Computed values

a-Al₂O₃ with an OH site density of 7.2 sites/nm², tris(dimethylamino)(methyl)silane adsorbed, in-plane cell area 1.11 nm², pressure of the gas 10 Pa
functional: transition-state theory on rev-vdW-DF2//r2SCAN+rVV10
remark: not checked against measurements; one patch of a glass that a learned potential made; the slab has a lower form
lg θeq for molecular adsorption at 250 °C, with no reactions considered: -9.2

[WO(C₃H₄O₃)(OH)₂(H₂O)] (solvent: water), distorted octahedral, singlet, ligand bound by 1 alcohol O and 1 carboxyl O; ligand, in any protonation state: L-lactate
functional: ωB97M-V/SMD//B3LYP-D4 with no outer waters
IAO partial charge of W: 2.12 e
intrinsic atomic orbital charge on the L-lactate ligand: -0.97 e
mean q_IAO per OH ligand: -0.34 e
IAO charge on the oxo ligand: -0.61 e
aqua ligand charge (IAO): 0.14 e
partial charge on the most positive H atom from intrinsic atomic orbital analysis: 0.437 e

symmetrical tilt grain boundary (112̄3)[11̄00] in hcp titanium
functional: GGA-PBEsol
remark: not checked against measurements; the work of separation may be too high; may not be converged; may depend on the cell's size; the boundary is a wide layer
separation energy: 4.00 J m-2

bare Cu(111) slab, reaction [CH3O3S]* + Ru(tmm)(CO)3 → [CH3O3S]Ru(tmm)(CO)2* + CO (Ru(tmm)(CO)3 = tricarbonyl(trimethylenemethane)ruthenium) at a full inhibitor layer of methanesulfonic acid (bound by MeSO3H → CH3SO3* + ½ H2; 5.4 per nm²), 1.48 nm² surface unit cell
functional: rev-vdW-DF2//r2SCAN+rVV10
remark: not checked against measurements; an unconfirmed saddle; the reference layer relaxed to a lower form
ΔE‡ relative to the separated reactants: 1.56 eV
activation energy Ea referenced to the adsorbed state: 1.98 eV

an isolated pair of neutral Cd and Au atoms, lowest electronic state found, head-on collision, by centre-of-mass energy
functional: scalar-relativistic CCSD(T)
remark: not checked against measurements
internuclear separation at closest approach for E = 1 eV: 2.105 Å
internuclear separation at closest approach for E = 3 eV: 1.981 Å
internuclear separation at closest approach for E = 10 eV: 1.776 Å
internuclear separation at closest approach for E = 30 eV: 1.547 Å
internuclear separation at closest approach for E = 100 eV: 1.268 Å
internuclear separation at closest approach for E = 300 eV: 1.008 Å

Al₇BN₈ in Cm, #8, point defect Znᵢ, alloy with an ordered atomic arrangement
functional: HSE
remark: the guest may have taken a host atom's site
closest zinc–nitrogen distance, charge state +1: 1.93 Å

reaction Al(SH)₃(g) + e⁻ → Al(SH)₂(g) + SH⁺(g) + 2e⁻
functional: ωB97M-V//ωB97X-D3(BJ)
remark: not checked against measurements
0 K thermochemical threshold energy: 14.41 eV

a-TiO₂ with an OH site density of 4.1 sites/nm², bis(cyclopentadienyl)dimethylhafnium adsorbed, 1.46 nm² surface unit cell
functional: optB88-vdW//r2SCAN+rVV10
remark: not checked against measurements; one patch of a glass that a learned potential made
molecular adsorption energy (negative if bound): -1.25 eV

InGaZnO4 in P2/m, Li on Zn's site next to a vacancy of In, with its cations ordered, on the In site with 6 O neighbours at a mean 2.19 Å, net spin 2 μB at charge -2 and 1 μB at charge -3
functional: DD-r2SCAN
remark: one charge is never the lowest (negative U); the pair isn't bound at some charges; such values missed their lab check
relaxation energy in charge state -2, from the equilibrium geometry of charge state -3: 1.17 eV
Huang–Rhys factor for lattice relaxation after the charge-state change -3 → -2, evaluated in charge state -2: 37
effective phonon energy ħΩ in charge state -2, along the -2/-3 configuration coordinate: 28 meV
relaxation energy in charge state -3, from the equilibrium geometry of charge state -2: 1.30 eV
Huang–Rhys factor for lattice relaxation after the charge-state change -2 → -3, evaluated in charge state -3: 36
effective phonon energy ħΩ in charge state -3, along the -2/-3 configuration coordinate: 33 meV

unsupported 2-cation-layer Hf₀.₅Zr₀.₅O₂ (111) slab cleaved from the centrosymmetric orthorhombic Pbcn phase, pristine surface, alternating planes of hafnium and zirconium, indexed using lattice parameters 4.9, 5.7 and 5.2 Å
functional: HSE06 on r2SCAN+rVV10 geometries
remark: not checked against measurements; the film left that phase as it relaxed, and what it became depends on the search; the k-mesh can miss a band edge
average ionization potential of the two surfaces: 7.89 eV
EA (average of both surfaces): 2.24 eV
calculated bandgap (counting any surface states): 5.65 eV

clean NiSi(010) (Pnma setting, b the shortest axis), reaction Ru(tmm)(CO)3 → Ru(tmm)(CO)2* + CO* (Ru(tmm)(CO)3 = tricarbonyl(trimethylenemethane)ruthenium) at a full inhibitor layer of aniline (bound by aniline → C6H6N* + H*; 2.7 per nm²), less one molecule per cell,, in-plane cell area 1.13 nm², pressure of the gas 10 Pa
functional: transition-state theory on r2SCAN+rVV10
remark: not checked against measurements; from a constrained structure, not a true saddle; other bonds change too; the slab has a lower form; the top may be a constrained point on the way into the layer; with estimated vibrations
Arrhenius activation energy referenced to the adsorbed state at 250 °C: 0.80 eV
log10 of the attempt frequency for reaction from the adsorbed state in s⁻¹ at 250 °C: 11.3
log10 k_fwd (k_fwd in s⁻¹, adsorbed reactant) at 250 °C: 3.6
log10(k_−1/s⁻¹) for the reverse step at 250 °C: -1.6
log10 of forward reaction events per site per second at 250 °C, disregarding the reverse reaction: -2.5

amorphous AlOF, reaction Al(NMe2)2* + F* + HNMe2(g) → Al(NMe2)3* + HF(g) at a top Al atom (originally bonded to 4 F and 2 O), in a rebuilt form of the surface, 1.39 nm² cell
functional: RPBE//r2SCAN+rVV10
remark: not checked against measurements; a state may be metastable; one site of one small amorphous model
energy of reaction for ligand uptake: 4.20 eV

amorphous SiO2 between Mo(110) electrodes with 1.8 more O per nm², O atom (bonded to 1 Si at 1.66 Å and 2 Mo at 2.11 to 2.29 Å; 1.7 Å into the amorphous SiO2 from the electrode's outer plane) in a stack
functional: PBEsol ΔSCF on r2SCAN geometries
remark: atoms' shifts narrowly missed their lab check; one small model of the interface; the stack has a lower, rebuilt form; the oxide's binding energies are probably too high
O 1s binding energy relative to the Fermi level, calibrated to one measured line: 530.68 eV

CH₃I(a) → CH₃(a) + I(a) on the Al-terminated (001) face of θ-CuAl₂
functional: rev-vdW-DF2
remark: not checked against measurements
reaction energy E_rxn, non-interacting separate adsorbates: -1.66 eV

a-In-Ga-O (cation ratio In:Ga = 3:1), O atom (bonded to 4 In; 2.70 Å from the defect) at an O vacancy holding two H (charge +2; as one H on metal and a hydroxyl; the missing O was bonded to 1 In and 2 Ga; nearest metals In at 1.8 Å, Ga at 1.8 Å, Ga at 2.7 Å, Ga at 2.9 Å and Ga at 3.5 Å)
functional: r²SCAN
remark: not checked against measurements; a learned potential made the glass; without the cell's charged background, about 0.2 eV higher per unit of positive charge; with the core hole its sign may differ
initial-state O 1s binding energy relative to the average for oxygen in the defect-free film: 0.16 eV
initial-state O 1s core-level binding energy shift relative to the same atom in the defect-free structure: 0.19 eV

low-cristobalite SiO₂ (101) facet terminated by single silanols at 4.9/nm², Zr atom (in Cl3Zr; bonded to 3 Cl, and to 2 O of the surface) of the adsorbed product of the step O-SiMe3* + ZrCl4 → O-ZrCl3* + SiMe3Cl (earlier: SiMe3(NMe2) binds at O-H and loses NMe2 as HNMe2), areal coverage of 0.61 per square nanometer
functional: r2SCAN on r2SCAN+rVV10 geometries
remark: the product may have lower forms
Zr Bader charge (ground state): 2.48 e
Bader charge of Zr with the core hole (hole charge included): 2.46 e
gain in QTAIM electron population of the adsorbate due to the core hole (exaggerates the charge transfer): 0.33